Within HSE06@PBE, tetragonal LaTaO₄ (space group P4̄m2) is found to have a calculated band gap of 3.93 eV.
Within DFT-HSE06, ScCu2AlO4 (space group P-3m1) (on the lattice of ScCu2GaO4) is found to have a calculated band gap of 3.29 eV.